SevenNet-l3i5 (machine-learned potential) run on MoNbN2 in No. 25 finished: formation energy = -0.70 eV/atom
PBEsol run on SnZnN2(11-20) in No. 187, 3.6 Å thick finished: density of states within about 0.2 eV of the Fermi level = 0.223 states/eV per atom
HSE06 run on AlGaAsSb in No. 25, Fe on the Ga site (FeGa), dopant: Fe, 12.5% (remark: doubtful: the k-mesh, or the interpolation on it, may be too coarse) finished: net spin moment of the cell = 3 μB
LDA run on CuPd2Li(110) in No. 225, 8.5 Å thick (remark: doubtful) finished: density of states within about 0.2 eV of the Fermi level = 0.551 states/eV per atom